Calculated properties

* NbIrCo4 (F-43m), neutral C interstitial, 24-atom cell, from the pure elements: LDA (remark: doubtful: it includes the strain energy of another functional's geometry) ΔEf 1.0 eV
* NbIr7 (Fm-3m, No. 225), neutral interstitial C atom (C_i), 32-atom cell, Ir-rich: r2SCAN (remark: doubtful) ΔEf 2.1 eV
* quadruple perovskite YCr4Cu3O12, neutral Y antisite on the Cu site (YCu), 40-atom cell, from the pure elements: r2SCAN (remark: doubtful) ΔEf -6.7 eV
* TiTaW2 (P-3m1), neutral Ti-on-W antisite (next to 4 Ta, 3 Ti and 1 W), 36-atom cell, from the pure elements: MACE-MPA-0 (machine-learned potential) ΔEf 0.5 eV
* MoNiAu2 (P4mm, No. 99), neutral Mo-site vacancy (VMo), 32-atom cell, from the pure elements: r2SCAN ΔEf 1.5 eV
* In6N5As (P31m), neutral As interstitial, 36-atom cell, from the pure elements: PET-OMat-S (machine-learned potential) ΔEf 3.0 eV
* Mg6SiO8 (Fm-3m, No. 225), neutral Si antisite on the Mg site (SiMg), 60-atom cell, from the pure elements: r2SCAN+rVV10 (remark: doubtful: it includes the strain energy of another functional's geometry) ΔEf 6.4 eV
* NiCu2Al (I-4m2, No. 119), neutral Al antisite on the Ni site (AlNi), 32-atom cell, from the pure elements: HSE06 (remark: doubtful: it includes the strain energy of another functional's geometry) ΔEf 0.4 eV
* Sc2FeS4 (I41/amd, No. 141), neutral interstitial Cu atom (Cu_i), 28-atom cell, from the pure elements: PET-OMat-S (machine-learned potential) ΔEf 0.6 eV
* Cs2Sn2O3 (R-3m, No. 166), neutral Cs-site vacancy (VCs) (site 1 of 2), 28-atom cell, from the pure elements: LDA (remark: doubtful: it includes the strain energy of another functional's geometry) ΔEf 2.9 eV
* LiBaBi (P4/nmm), neutral Ba vacancy, 24-atom cell, from the pure elements: SevenNet-l3i5 (machine-learned potential) ΔEf 2.4 eV
* AcBr2I (Cmcm, No. 63), neutral Br self-interstitial (Br_i), 24-atom cell, from the pure elements: HSE06+D3(BJ) (remark: doubtful: it includes the strain energy of another functional's geometry) ΔEf 1.5 eV
* Mg2PdGa8 (P4/mmm, No. 123), neutral Ga self-interstitial (Ga_i), 33-atom cell, from the pure elements: SevenNet-l3i5 (machine-learned potential) ΔEf 0.8 eV
* Fe3H4O2F8 (C2/m, No. 12), neutral O-site vacancy (VO), 34-atom cell, from the pure elements: r2SCAN (remark: not the ground state) ΔEf 3.6 eV
* dicalcium plumbide (Ca2Pb) (Pnma, No. 62), neutral Ca-site vacancy (VCa) (13-fold site), 24-atom cell, Pb-rich: BEEF-vdW (remark: doubtful: it includes the strain energy of another functional's geometry) ΔEf 0.7 eV
* Sr2Pt4PdGa3 (P-4m2, No. 115), neutral Sr-site vacancy (VSr), 30-atom cell, from the pure elements: PBEsol ΔEf 3.7 eV
* Sr2HgPBi (P21/m), neutral Sr vacancy (3-fold site), 30-atom cell, from the pure elements: r2SCAN ΔEf 4.4 eV
* Mg14NiSn (P-6m2, No. 187), neutral Mg-site vacancy (VMg) (next to 10 Mg and 2 Ni), 32-atom cell, from the pure elements: PET-OMat-S (machine-learned potential) ΔEf 0.5 eV
* Cd3Hg3S4Se2 (P3m1, No. 156), neutral Se-site vacancy (VSe) (next to 4 Hg), 36-atom cell, from the pure elements: HSE06 (remark: doubtful: it includes the strain energy of another functional's geometry) ΔEf 1.9 eV
* YNiGe (Pnma, No. 62), neutral Ni antisite on the Ge site (NiGe), 24-atom cell, from the pure elements: PET-OMat-S (machine-learned potential) ΔEf 1.6 eV
* Hf4Ru7Ge6 (Im-3m, No. 229), neutral Ru-site vacancy (VRu) (12-fold site), 34-atom cell, from the pure elements: PET-OMAD-S (machine-learned potential) ΔEf 1.7 eV
* PuRu2 (Fd-3m), neutral Pu vacancy, 24-atom cell, Ru-rich: PBEsol ΔEf 3.1 eV
* LaCoC (P42/mmc), neutral La vacancy, 24-atom cell, from the pure elements: PBEsol ΔEf 5.3 eV
* Au6CuInSn8 (P-3m1), neutral Au interstitial, 48-atom cell, from the pure elements: r2SCAN+SOC (remark: doubtful: it includes the strain energy of another functional's geometry) ΔEf -0.6 eV